reaction Ir(hfac)(CO)2(g) + BH3(g) → Ir(s) + BH2OC(CF3)(CHC(CF3)(O))(g) + 2 CO(g) + 1/2 H2(g), hfac: hexafluoroacetylacetonate; RPBE//rev-vdW-DF2 (remark: this method missed its lab check, putting depositions too far uphill); ΔE_elec of reaction -0.11 eV; reaction Gibbs energy at 200 °C with all gaseous species at partial pressures of 1 bar -1.15 eV; reaction Gibbs energy at 300 °C with all gaseous species at partial pressures of 1 bar -1.36 eV; reaction Gibbs energy at 400 °C with all gaseous species at partial pressures of 1 bar -1.55 eV